formula  space group  functional  result  experiment
LiThZn2Si2  P-3m1  PBE  ρ 6.59 g/cm^3; energy above the convex hull of competing phases 4 meV/atom; atomization energy per atom 3.61 eV/atom; DOS(EF) 0.39 per eV per atom  -
Sc4(SO4)5(S2O3)  P1  r2SCAN  ρ 2.52 g/cm^3; energy above the convex hull of competing phases 35 meV/atom; atomization energy per atom 5.15 eV/atom  -
TaPd2  Immm  r2SCAN  ρ 14.03 g/cm^3; energy above the convex hull of competing phases -11 meV/atom; atomization energy per atom 5.84 eV/atom; DOS(EF) 0.57 per eV per atom  -
Sc2Mo3Zn  P63/mmc  PBE  ρ 6.86 g/cm^3; energy above the convex hull of competing phases 66 meV/atom; atomization energy per atom 4.77 eV/atom; DOS(EF) 1.21 per eV per atom  -
MnSiO3  C2/c  r2SCAN+U  ρ 3.75 g/cm^3; energy above the convex hull of competing phases 0 meV/atom  MnSiO3 (rhodonite, P-1): density = 3.727 g/cm³ (298 K, X-ray)
Ag2RuTaO6  R-3  r2SCAN  ρ 8.48 g/cm^3; energy above the convex hull of competing phases 44 meV/atom; atomization energy per atom 5.18 eV/atom; DOS(EF) 0.07 per eV per atom  -
NaMnF4  I41md  r2SCAN  ρ 3.27 g/cm^3; energy above the convex hull of competing phases 19 meV/atom; atomization energy per atom 4.24 eV/atom  -
Ba2YO3Cl  P4/nmm  r2SCAN  ρ 5.17 g/cm^3; energy above the convex hull of competing phases -15 meV/atom; atomization energy per atom 5.83 eV/atom  -